First-principles data

We ran r2SCAN on HSE06 geometries on the N_O–V_Al center in θ-aluminum(III) oxide in C2/m (charge +3, spin 1/2, on the Al site with 4 O at a mean 1.77 Å and the O site with 3 Al at a mean 1.83 Å, about Cs symmetry, nucleus: O with 1 N at 1.32 Å and 1 Al at 1.89 Å, 1.32 Å from the atom with the most spin, mean of 2 alike) (remark: in a test radical the isotropic part was over 25% off the all-electron value) and found that its isotropic ¹⁷O hyperfine coupling a is -33.5 MHz and its axial ¹⁷O hyperfine coupling b (A∥ = a + 2b) is -32.3 MHz.
We ran DD-PBE0 on HSE06 geometries on vanadium incorporated on the Hf sublattice in monoclinic hafnium(IV) oxide in P2₁/c (charge -2, spin 3/2, about C1 symmetry, nucleus: O with 2 Hf at 1.96 to 2.06 Å and 1 V at 2.04 Å, 2.04 Å from the atom with the most spin) and found that its isotropic ¹⁷O hyperfine coupling a is 3.09 MHz, its axial ¹⁷O hyperfine coupling b (A∥ = a + 2b) is -0.67 MHz, its quadrupole coupling eQVzz/h of ¹⁷O is 0.37 MHz and its net spin on the atom (in its Voronoi cell) is 0.041 electrons.